Calculated properties

Q: What does r2SCAN give for Mn₂MoGa [I4/mmm, no. 139]?
A: The net magnetic moment μ is 0.00 Bohr magnetons per atom.

Task: estimate the r2SCAN+rVV10 result for K₃SeS₂ [P6̄2m, no. 189].
Answer: ε(0) 5.4

Task: estimate the DD-r2SCANH with spin-orbit coupling result for Ba₂LaBiO₆ [R3̄, no. 148].
Answer: calculated bandgap energy 4.55 eV
In experiments on Ba2LaBiO6 (monoclinic double perovskite, C2/m), the optical gap is 1.77 eV (powder, diffuse reflectance).

Q: What does r2SCAN+U+rVV10 give for MnH₂F₄ [Fdd2, no. 43]?
A: The net magnetic moment μ is 0.00 Bohr magnetons per atom.

Task: estimate the r2SCAN+rVV10 result for PbBi₂Se₄ [R3̄m, no. 166].
Answer: bulk modulus 37 GPa

Task: estimate the r2SCAN result for Cr₃Pt [Cmcm, no. 63].
Answer: heat of formation -0.12 eV per atom

Task: estimate the PBE result for lead sulfate (PbSO₄) [I4₁/a, no. 88].
Answer: net magnetic moment μ 0.00 Bohr magnetons per atom

Task: estimate the r2SCAN result for GdMgAg [P-62m].
Answer: crystal density 6.69 g/cm^3, E_hull (compound itself excluded from the hull) -41 meV/atom and electronic density of states at the Fermi level N(EF) 0.76 per eV per atom